Computed values

HSE06 on r2SCAN+rVV10 geometries run on non-polar orthorhombic (Pbcn) HfO2 with Sr on 3.12% of the cation sites and compensating vacancies on 1.56% of the O sites, stress-free, one quasi-random Hf31SrO63 cell (remark: not checked against measurements) finished: energy relative to the polar Pca21 phase = 18.4 meV per formula unit
r2SCAN-D4//ωB97X-D3(BJ) run on gas-phase dissociative electron attachment e⁻ + TeH(iPr) → TeH⁻ + iPr (remark: not checked against measurements) finished: thermochemical threshold energy at 0 K = -0.16 eV
harmonic transition-state theory on r2SCAN+rVV10//rev-vdW-DF2 run on splitting of the OH adsorbate into hydrogen and oxygen adatoms on the silicon-terminated (011) face of PtSi (unit-cell edges b < a < c) (remark: the same calculation in rev-vdW-DF2 missed its lab check on barriers; the surface itself rearranges) finished: log10 of the backward rate constant in s⁻¹ (300 °C, per site at unit coverages) = 2.0
PBE0-D3(BJ)//ωB97X-D3(BJ) run on the gas-phase ligand exchange GeH4 + SiH3N(CH3)2 → GeH3N(CH3)2 + SiH4 (remark: not checked against measurements) finished: activation enthalpy at 298 K (from separated reactants, singlet path) = 127.1 kJ/mol
LDA run on Ca-substituted polar orthorhombic Hf₀.₅Zr₀.₅O₂ with Ca on 3.12% of cation sites and 1.56% of the O sites vacant to compensate it, coherent with the (111) plane of the polar phase at +1% biaxial strain, in its own most stable orientation, one SQS supercell (Zr₁₆Hf₁₅CaO₆₃) (remark: not checked against measurements) finished: energy relative to the polar Pca21 film = 0.0 meV per formula unit
r2SCAN+rVV10 run on atomic H adsorbed on bare TiN(111), ending in Ti, coverage 1.08 per nm² (remark: the slab's magnetism is unchecked; the slab's magnetism is probably much exaggerated) finished: shortest bond from adsorbate H to surface Ti = 1.98 Å
ωB97X-D3(BJ) run on gaseous CrO2H(OiPr), name: hydrido(isopropoxo)dioxochromium finished: Hirshfeld charge on the Cr atom = 0.70 e, Hirshfeld charge on each lone O on the central Cr = -0.30 e, Hirshfeld charge on the lone H on the central Cr = -0.06 e, Hirshfeld charge on the isopropoxo ligand = -0.03 e
transition-state theory on r2SCAN+rVV10 run on amorphous SiO₂ surface bearing 4.1 OH groups per nm², reaction [C2H5O]* + MoOCl4 → Cl* + [C2H5O]MoOCl3 at a full inhibitor layer of ethanol (bound by EtOH + OH* → C2H5O* + H2O; 3.4 per nm²), less one molecule per cell,, supercell area 1.45 nm², p_gas = 10 Pa (remark: not checked against measurements; one patch of a glass that a learned potential made; the slab has a lower form; with estimated vibrations) finished: log10 of the net rate per site in s⁻¹, ignoring competing reactions (250 °C) = -4.7, log10 of the net rate per site in s⁻¹, ignoring competing reactions (400 °C) = -3.9, log10 of the net rate per site in s⁻¹, ignoring competing reactions (550 °C) = -3.4
HSE06 run on N on O's site in amorphous In-Ga-Zn oxide (In:Ga:Zn = 4:1:1), at an O site originally bonded to Ga at 1.98 Å, Zn at 2.05 Å, In at 2.11 Å, In at 2.21 Å (remark: a learned potential made the glass; not checked against measurements, and a related check on crystals missed; a single hole may be bound too weakly; one site in one model; may include the glass's own relaxation; includes a lasting rearrangement of the glass) finished: transition level below conduction band (+1/0) = 0.07 eV, transition level above valence band (+1/0) = 2.22 eV
ωB97M-V//ωB97X-D3(BJ) run on gas-phase ion-pair formation e⁻ + GaCl2(SMe) → GaCl(SMe)⁺ + Cl⁻ + e⁻ (remark: not checked against measurements) finished: thermochemical threshold energy at 0 K = 8.01 eV
r2SCAN run on amorphous Ga2O3 (remark: a learned potential made the glass) finished: share of Ga atoms with coordination number 4 = 47 %, share of Ga atoms with coordination number 5 = 46 %, share of Ga atoms with coordination number 6 = 7 %
PBEsol run on NbOI₂-structured NbOI₂ in the monolayer limit, biaxial strain of -2%, optimized from a polar starting geometry (remark: the same calculation in r2SCAN+rVV10 missed its lab check; it has no polar well) finished: polar displacement of the metals along the metal-oxygen chain axis = 0.000 Å